{"formula": "V_Ge center in the near-interface region of SiO2-on-Si0.75Ge0.25(110) with Si0.75Ge0.25 strained in plane to Si", "case": "d = 6.8 Å into Si0.75Ge0.25, interface 1, 1 Ge + 3 Si neighbours bonded to the site, E_F at VBM of Si0.75Ge0.25, Ge reference", "xc": "HISS", "remark": "one site in one model; a nearby site is lower; a lower state of another sort isn't counted; not checked against measurements", "E_form(q = 0) [eV]": 4.29, "E_form(q = -1) [eV]": 4.94}
{"formula": "H diffusion along the Σ3(111)[1-10] symmetric tilt GB in fcc Ir", "xc": "RPBE", "remark": "the same calculation in r2SCAN missed its lab check", "E_segr vs the solute in its ground-state site in bulk Ir (<0 = bound) [eV]": 0.00}
{"formula": "monoclinic ZrO2", "sg": "P21/c", "case": "Ge on Zr's site next to Sr on Zr's site, in its lowest form at each charge", "xc": "HSE06", "remark": "the pair may not be bound; not checked against measurements", "relaxation volume of the defect with charge -4, electron chemical potential at the VBM [Å³]": 22.7, "defect relaxation volume in charge state -4 at E_F = E_CBM [Å³]": 25.0, "strain derivative of the defect formation energy, dE_f/dε, for biaxial tension in the (001) plane, q = -4, E_F at the VBM [meV/%]": -548, "linear coefficient of E_f(ε) for uniaxial stress in the [100] direction, ε > 0 in tension, charge state -4, ε_F at the VBM [meV/%]": -265}
{"formula": "clean (0001) surface of ruthenium", "case": "band of the symmetric C-H stretch of CH3 bonded to C (2 modes per cell) at the reacting site after the step SiH3(NiPr2) → SiH3* + NiPr2*, slab model with a cell area of 1.0 nm²", "xc": "rev-vdW-DF2", "remark": "such values missed their lab check in r2SCAN+rVV10; the product may have lower forms", "harmonic freq. (intensity-weighted avg.) [cm-1]": 2950}
{"formula": "zinc blende InP", "case": "H-Si pair (H_{i}–Si_{In}), charge 0, C3v symmetry, local vibrational mode: the 7th highest of 7, 2-fold degenerate, in a phonon gap", "xc": "r2SCAN", "kinetic energy distribution (KED) fraction for the Si atom in the defect": 0.24, "fraction of the mode's kinetic energy on a P atom 2.31 Å from the defect's Si atom (largest fraction among 3 such atoms)": 0.13, "fraction of the mode's kinetic energy on a P atom 2.31 Å from the defect's Si atom (2nd largest fraction among 3 such atoms)": 0.13, "3rd largest fractional contribution to the mode kinetic energy among the 3 P neighbors 2.31 Å away from the Si of the defect": 0.13, "fraction of the mode's kinetic energy on a nearby In atom (larger contribution of 2 such atoms)": 0.04, "modal KE fraction (nearby In, lower value of 2)": 0.04}
{"formula": "gas-phase formation of TiH2F2 and SiH3F from TiHF3 and SiH4 via ligand exchange", "xc": "CCSD(T)//ωB97X-D3(BJ)", "remark": "not checked against measurements; the saddle lies below the separated products; its basis overbinds saddles with such heavy atoms, so the barrier is probably too low", "activation enthalpy ΔH‡ at 298 K for the singlet pathway from isolated reactants [kJ/mol]": 80.4}
{"formula": "Al(CH3CH(CH2)CH3)3 adsorbed on Al-terminated θ-CuAl2(001) precovered with 7.1 Cl per nm²", "case": "1.83 nm² cell", "xc": "rev-vdW-DF2", "remark": "the surface itself rearranges; it may split as it lands", "change in surface work function after adsorption [eV]": 0.17, "maximum harmonic vibrational wavenumber of the adsorbate [cm-1]": 3010}
{"formula": "reaction MoH2Cp2* → MoH2(cyclo[CCHCHCHCH])(Cp)* + H* on Mo(110) precovered with 11.4 O per nm²", "case": "periodic surface cell of 1.75 square nanometres", "xc": "RPBE//rev-vdW-DF2", "remark": "an adsorbate's ring lies on the surface, and has nearly left its metal; the layer has a lower arrangement that the search missed; the barrier may be far too high, as the path may not begin at the reactant's lowest pose; the reactant is unbound in this method, so this means little", "reaction barrier measured from the adsorbed reactant [eV]": 0.82}